Compound	Space group	Functional	Magnetic moment per atom [μB per atom]
FeCo6Ni3	P4/mmm, #123	DFT (r2SCAN)	1.59
IrAsTe	P213, #198	r2SCAN+rVV10	0.00
NaSiC2	F-43m, #216	DFT (r2SCAN)	0.00
Rb3KBa2Cu2	P3m1, #156	DFT (r2SCAN)	0.00